DFT results

Compound  System  Method  Remark  Result
otherwise H-covered Si(001)-2×1  reaction GeH4(g) → GeH3* + H* (dissociative adsorption) at the two atoms of one dimer (bare Si and bare Si), 2.36 nm² cell  transition-state theory on HSE06-D3(BJ)//r2SCAN+rVV10 with a CCSD(T) cluster correction  r2SCAN+rVV10 missed its lab check on barriers  log₁₀ of the rate of crossing the barrier from the gas, per free site, in s⁻¹, at p = 1 Torr and T = 400 °C 1.2; log₁₀ of the rate of crossing the barrier from the gas, per free site, in s⁻¹, at p = 1 Torr and T = 600 °C 1.7; log₁₀ of the rate of crossing the barrier from the gas, per free site, in s⁻¹, at p = 1 Torr and T = 800 °C 2.0; log₁₀ of the rate of crossing the barrier from the gas, per free site, in s⁻¹, at p = 1 Torr and T = 1000 °C 2.2; log10 k (s⁻¹) for barrier crossing from the adsorbed state, 400 °C 9.1; log10 k (s⁻¹) for barrier crossing from the adsorbed state, 600 °C 9.8
α-cristobalite SiO2(101) terminated by 4.9 non-geminal single silanol groups per nm²  reaction O-AlEt2* + H2O → O-AlEt(OH)* + C2H6 (co-reactant's ligand exchange; following O-H* + AlEt3 → O-AlEt2* + C2H6; the grafted Al is bonded to one O and one OH of the surface), 1.63 nm² surface cell  transition-state theory on RPBE//r2SCAN+rVV10  r2SCAN+rVV10 missed its lab check on barriers  log₁₀ of the rate of crossing the barrier from the gas, per free site, in s⁻¹, at p = 1 Torr and T = 200 °C 1.2; log₁₀ of the rate of crossing the barrier from the gas, per free site, in s⁻¹, at p = 1 Torr and T = 300 °C 1.2; log₁₀ of the rate of crossing the barrier from the gas, per free site, in s⁻¹, at p = 1 Torr and T = 400 °C 1.2; log10 k (s⁻¹) for barrier crossing from the adsorbed state, 100 °C 4.4; log10 k (s⁻¹) for barrier crossing from the adsorbed state, 200 °C 6.1; log10 k (s⁻¹) for barrier crossing from the adsorbed state, 300 °C 7.1